Calculated properties

compound, space group, case, theory, remark, result
anatase TiO2, -, "H_i–N_O pair, charge +1, spin 1/2, about Cs symmetry, nucleus: O with 3 Ti at 1.83 to 2.01 Å, 4.28 Å from the atom with the most spin", r²SCAN on HSE06 geometries, this charge is never the stable one; in a test radical the isotropic part was over 25% off the all-electron value, isotropic hyperfine parameter a for ¹⁷O -3.31 MHz; ¹⁷O dipolar hyperfine coupling T (A∥ = a_iso + 2T) -3.36 MHz
low quartz (SiO2), -, "Nb_Si, charge 0, spin 1/2, about C2 symmetry, nucleus: O with 1 Si at 1.61 Å and 1 Nb at 1.90 Å, 1.9 Å from the atom with the most spin, mean of 2 alike", DD-PBE0 on HSE06 geometries, -, isotropic hyperfine parameter a for ¹⁷O 2.59 MHz; ¹⁷O dipolar hyperfine coupling T (A∥ = a_iso + 2T) -5.85 MHz; C_Q(¹⁷O) -2.97 MHz; ∫(ρ↑ − ρ↓) dV over the atom's Voronoi cell 0.043 electrons
monoclinic HfO2, P2_1/c, "Cu_Hf, charge -2, spin 1/2, about C1 symmetry, nucleus: O with 4 Hf at 2.12 to 2.25 Å, 4.4 Å from the atom with the most spin", DD-PBE0 on HSE06 geometries, -, isotropic hyperfine parameter a for ¹⁷O -2.42 MHz; ¹⁷O dipolar hyperfine coupling T (A∥ = a_iso + 2T) -0.93 MHz; C_Q(¹⁷O) -0.75 MHz; ∫(ρ↑ − ρ↓) dV over the atom's Voronoi cell 0.005 electrons
HfZrO4, Pc, "O_i, polar orthorhombic phase, Hf and Zr in alternate (001) planes, charge +1, spin 1/2, about C1 symmetry, nucleus: O with 2 Zr at 2.04 to 2.21 Å and 1 Hf at 2.14 Å, 2.45 Å from the atom with the most spin", DD-PBE0 on HSE06 geometries, this charge is never the stable one, isotropic hyperfine parameter a for ¹⁷O -4.18 MHz; ¹⁷O dipolar hyperfine coupling T (A∥ = a_iso + 2T) -7.06 MHz; C_Q(¹⁷O) 1.32 MHz; ∫(ρ↑ − ρ↓) dV over the atom's Voronoi cell 0.040 electrons
wurtzite ZnO, P63mc, "N on O's site next to a vacancy of O, charge +2, spin 1/2, about Cs symmetry, nucleus: O with 4 Zn at 1.89 to 2.00 Å, 3.2 Å from the atom with the most spin, mean of 2 alike", PBEsol on HSE06 geometries, -, isotropic hyperfine parameter a for ¹⁷O -0.52 MHz; ¹⁷O dipolar hyperfine coupling T (A∥ = a_iso + 2T) -2.26 MHz; C_Q(¹⁷O) -1.15 MHz; ∫(ρ↑ − ρ↓) dV over the atom's Voronoi cell 0.012 electrons
4H-SiC, -, "O_C–O_C pair, 4H polytype, charge +1, spin 1/2, on the hexagonal site of C and the hexagonal site of C, about C1 symmetry, nucleus: O with 3 Si at 1.81 to 1.87 Å, part of the defect, 3.91 Å from the atom with the most spin", DD-PBE0 on HSE06 geometries, this charge is never the stable one, isotropic hyperfine parameter a for ¹⁷O -0.52 MHz; ¹⁷O dipolar hyperfine coupling T (A∥ = a_iso + 2T) -0.65 MHz; C_Q(¹⁷O) 6.59 MHz; ∫(ρ↑ − ρ↓) dV over the atom's Voronoi cell 0.005 electrons
α-Al2O3, R-3c, "Fe on Al's site, charge -1, spin 2, about C1 symmetry, nucleus: O with 3 Al at 1.80 to 1.91 Å and 1 Fe at 2.01 Å, 2.01 Å from the atom with the most spin", hybrid DFT (HSE06), -, isotropic hyperfine parameter a for ¹⁷O -9.32 MHz; ¹⁷O dipolar hyperfine coupling T (A∥ = a_iso + 2T) -2.02 MHz; C_Q(¹⁷O) 2.16 MHz; nuclear quadrupole coupling asymmetry η 0.86; ∫(ρ↑ − ρ↓) dV over the atom's Voronoi cell 0.046 electrons; PAW-sphere s spin population of the atom 0.004 electrons
monoclinic ZrO2, -, "As_O, charge +2, spin 1/2, on the O site with 3 Zr at a mean 2.09 Å, about C1 symmetry, nucleus: O with 3 Zr at 2.10 to 2.23 Å and 1 As at 2.28 Å, 2.28 Å from the atom with the most spin", PBEsol on HSE06 geometries, this charge is never the stable one, isotropic hyperfine parameter a for ¹⁷O -16.4 MHz; ¹⁷O dipolar hyperfine coupling T (A∥ = a_iso + 2T) -8.57 MHz; ∫(ρ↑ − ρ↓) dV over the atom's Voronoi cell 0.059 electrons